Computed values

At the HISS level, a Si dangling bond (backed by two Si and one Ge, a centre of the Pb family) near the interface of SiO₂ on Si₀.₇₅Ge₀.₂₅(001) with the in-plane lattice parameter of the Si₀.₇₅Ge₀.₂₅ fixed to that of Si (0.9 Å into the Si0.75Ge0.25 from interface 1, total charge 0, reaction: Si-F + H2O → Si-OH + HF) (remark: one path at one site in one model; not checked against measurements) shows a reverse activation energy of 1.05 eV.